First-principles data

Q: What does r2SCAN meta-GGA give for the (111) surface of V6CoRh (Pm-3)?
A: The electron work function is 3.8 eV.

Task: estimate the r2SCAN meta-GGA result for the (112) TiTa2Mo surface (Immm).
Answer: electron work function 4.7 eV

Q: What does r2SCAN+rVV10 give for the (021) YbAu3 surface (Pmmn)?
A: The electron work function is 4.0 eV.

Task: estimate the r2SCAN meta-GGA result for the (012) WNi surface (P2_1/m) (no spin).
Answer: electron work function 4.9 eV

Task: estimate the r2SCAN meta-GGA result for the (001) Ca3PdN surface (Pnma).
Answer: electron work function 2.6 eV

Task: estimate the r2SCAN+rVV10 result for the (111) Co2TaGa surface (Fm-3m).
Answer: electron work function 4.8 eV

Q: What does r2SCAN meta-GGA give for the (11-28) surface of YNiP (P63/mmc) (no spin)?
A: The electron work function is 3.5 eV.

Q: What does r2SCAN meta-GGA give for the (103) Lu2BiO2 surface (I4/mmm)?
A: The electron work function is 3.7 eV.